At the r2SCAN+rVV10 level, Mg(ClO<sub>4</sub>)<sub>2</sub>·4H<sub>2</sub>O (C2/m) shows a conduction-band effective mass of 0.58 m_0.
According to r2SCAN, Rh1 Ru4 Ta5 (P4/mmm) has a wavelength of the reflectance dip of 630 nm and a reflectivity at the dip wavelength of 52 %.
At the r2SCAN level, Ag3Mg4F12 (Im-3) shows a volume magnetization μ<sub>0M</sub> of 0.050 T and a spin polarization ratio at the Fermi level of -100 %.
According to r2SCAN+U, Cl6 Na1 Rb1 U1 (P-31c) has a size of the spin moment per uranium atom with spin-orbit interaction included of 1.77 μB and a total spin magnetic moment with spin-orbit coupling of 1.90 μB per formula unit.
At the r2SCAN level, Pd1 Pt2 Zr1 (P4/mmm) shows an unscreened free-carrier plasma energy ħω_p of 2.52 eV, a lowest plasmon energy ħω_pl of 12.66 eV, an α<sub>s</sub> (opaque sample) of 43 %, a visible light transmission (VLT) through a 10 nm film of 9 %, a hyperbolic spectral bandwidth Δ(ħω) of 0.00 eV and a ⟨ε<sub>2</sub>^inter⟩ (800–2500 nm) of 11.
According to r2SCAN+U, Cr1 Mg30 O32 Zn1 (P4/mmm) has a ratio of bulk to shear moduli (K/G) of 1.37, a longitudinal sound velocity v<sub>L</sub> of 9.37 km/s, a transverse speed of sound of 5.70 km/s, an average sound velocity of 6.30 km/s, a Debye temperature θ<sub>D</sub> of 889 K and a minimal lattice thermal conductivity (k<sub>min</sub>) of 2.6 W m-1 K-1.
According to r2SCAN, Al2 Au1 Ta1 (P4/mmm) (remark: metallic, and in good metals electrons carry most of the heat) has a ratio of bulk to shear moduli (K/G) of 2.16, a longitudinal sound velocity v<sub>L</sub> of 4.85 km/s, a transverse speed of sound of 2.60 km/s, an average sound velocity of 2.90 km/s, a Debye temperature θ<sub>D</sub> of 343 K and a minimal lattice thermal conductivity (k<sub>min</sub>) of 0.88 W m-1 K-1.
According to r2SCAN, Sb1 Sc2 Si1 (Cmcm) has a cell volume per atom of 21.7 Å³ per atom.
At the r2SCAN+rVV10 level, Au1 F6 Ru1 (C2/m) shows a conduction-band effective mass of 6.60 m_0.
According to HSE06, NpS3 (P21/m) has a computed bandgap energy of 1.32 eV.
At the r2SCAN level, Rh3Se4 (C2/m) shows a ΔH<sub>f</sub> of -0.46 eV atom⁻¹.
According to r2SCAN+rVV10, Cs1 Na2 P1 S4 (I-42m) has a cell volume per atom of 26.7 Å³ per atom.
According to r2SCAN, Mg4 Sr5 (C2/m) has an elastic constant C<sub>11</sub> of 16.5 GPa, an elastic constant C<sub>12</sub> of 16.5 GPa, an elastic constant C<sub>13</sub> of 12.8 GPa, an elastic constant C<sub>22</sub> of 24.7 GPa, an elastic constant C<sub>23</sub> of 15.5 GPa and an elastic constant C<sub>33</sub> of 28.2 GPa.
According to r2SCAN+U, Fe1 O8 V3 Zn2 (R-3m) has a volume magnetization μ<sub>0M</sub> of 0.078 T.
At the HSE06 level, Ba2 Cr1 O5 (I4mm) shows a computed direct band gap of 2.65 eV and a computed band gap including spin-orbit coupling of 2.54 eV.
At the r2SCAN+U shifted to the HSE06 gap level, Mn2 O5 Y1 (Pbam) shows an optical absorption edge at 1 μm⁻¹ (direct transitions only) of 3.39 eV, a computed E<sub>onset</sub> − E<sub>g</sub> of 0.31 eV, an optical absorption edge at 10 μm⁻¹ (direct transitions only) of 3.70 eV, a coefficient of direct absorption for 589 nm light of 0.00 per μm and a maximum theoretical PV efficiency for a 0.5-micrometer-thick absorber (direct absorption only) of 2.1 %.
According to r2SCAN+U+rVV10, F6 Fe1 (C2/c) has a cell volume per atom of 13.6 Å³ per atom.
At the r2SCAN level, La4Ge3 (I-43d) shows a real part of the dielectric function at 633 nm of 6.8 and an imaginary part of the dielectric function at 633 nm of 14.
According to r2SCAN+rVV10 shifted to the HSE06 gap, Ga1 Sb5 Sn4 (R3m) has a zero-frequency electronic refractive index of 3.68, a high-frequency dielectric constant ε<sub>∞</sub> of 13.5, a n(589 nm) of 4.13, a long-wavelength birefringence of 0.095, a Δn(589 nm) of 0.505 and an optical absorption edge at 1 μm⁻¹ (direct transitions only) of 1.12 eV.
At the r2SCAN+U shifted to the HSE06 gap level, Fe1 Mo1 O6 Ti1 (P4<sub>2</sub>nm) shows a computed E<sub>onset</sub> − E<sub>g</sub> of 0.13 eV, an optical absorption edge at 10 μm⁻¹ (direct transitions only) of 1.61 eV, a coefficient of direct absorption for 589 nm light of 2.8 per μm and a maximum theoretical PV efficiency for a 0.5-micrometer-thick absorber (direct absorption only) of 28.8 %.
At the GW (G0W0@r2SCAN) level, Ca3 Ga2 N4 (C2/c) shows a computed bandgap energy of 3.42 eV.
At the r2SCAN level, La2Pd3Ga4Ge (P-4m2) shows a computed bandgap energy of 0.00 eV.
At the r2SCAN+U level, O12 Pu1 Sc6 (R-3) shows a mean Sc Bader volume of 8.6 Å3, a mean Pu Bader volume of 13.7 Å3 and a mean O Bader volume of 13.3 Å3.
According to r2SCAN, Pr2CrO6 (C2/c) has a ΔH<sub>f</sub> of -2.96 eV atom⁻¹.
According to HSE06, F12 Pb1 Tl2 V3 (C2/m) has a computed bandgap energy of 0.00 eV.
At the r2SCAN level, Al2 Hf3 Ir2 Ni1 Zn1 (Amm2) (remark: metallic, and in good metals electrons carry most of the heat) shows a ratio of bulk to shear moduli (K/G) of 2.79, a longitudinal sound velocity v<sub>L</sub> of 4.52 km/s, a transverse speed of sound of 2.23 km/s, an average sound velocity of 2.50 km/s, a Debye temperature θ<sub>D</sub> of 293 K and a minimal lattice thermal conductivity (k<sub>min</sub>) of 0.78 W m-1 K-1.
According to r2SCAN+rVV10, Pt1 Sr1 Te1 (P6<sub>3</sub>/mmc) has a N(E<sub>F</sub>) including spin-orbit coupling of 0.04 per eV per atom.
According to r2SCAN, the 119Sn Mössbauer spectrum of Ca3Cu4Sn4 (Immm) has an average isomer shift relative to CaSnO<sub>3</sub> or SnO<sub>2</sub> of 1.87 mm/s.
At the r2SCAN level, Al5 Y3 (Cmcm) shows a modulus of rigidity (G) of 31.5 GPa, a Young's modulus of 82.2 GPa, a Poisson's coefficient ν of 0.31, a theoretical density of 3.78 g/cm³, a hydrostatic bulk modulus of 70.7 GPa and a universal anisotropy factor A<sub>U</sub> of 0.60.
According to r2SCAN, L12 Cu<sub>3</sub>Al (Pm-3m) has an average Bader charge of Cu of -0.54 e and an average Bader charge of Al of 1.61 e.
According to r2SCAN+rVV10, C<sub>3</sub>H<sub>13</sub>CaO<sub>11</sub>P (P2<sub>1</sub>) has a ratio of bulk to shear moduli (K/G) of 2.28, a longitudinal sound velocity v<sub>L</sub> of 5.25 km/s, a transverse speed of sound of 2.76 km/s, an average sound velocity of 3.08 km/s, a Debye temperature θ<sub>D</sub> of 442 K and a minimal lattice thermal conductivity (k<sub>min</sub>) of 1.4 W m-1 K-1.
According to r2SCAN+rVV10, F4 Hg1 Tl4 (I4/m) has a computed bandgap energy of 2.19 eV.